Q: What does DFT-r2SCAN give for Mg2Zn2Al [P4/mbm]?
A: The ΔH_f is -0.04 eV/atom.

Q: What does r2SCAN+U shifted to the HSE06 gap give for MnH2Se2O8 [P21/c]?
A: The absorption threshold for vertical transitions at α = 1 μm⁻¹ is 4.49 eV, the calculated onset–gap separation (E_onset − E_gap) is 0.57 eV, the absorption threshold for vertical transitions at α = 10 μm⁻¹ is 5.16 eV, the coefficient of direct absorption for 589 nm light is 0.00 per μm and the η_max of an ideal 0.5 μm thick solar cell (direct transitions only) is 0.0 %.

Q: What does DFT-r2SCAN give for GeSiS4 [I-4]?
A: The stiffness coefficient c16 is -0.1 GPa.

Q: What does r2SCAN+rVV10 give for InSnICl2 [P1]?
A: The in-plane electron effective mass is 1.5 m_e, the electron effective mass m_n* (density of states) is 1.2 m_e, the N_c at 300 K is 3.5e+19 per cm³, the energy of the next conduction band above the lowest one is 0.44 eV, the effective mass of a hole (m*_h) is 0.70 m_e and the hole effective mass parallel to the layers is 0.67 m_e.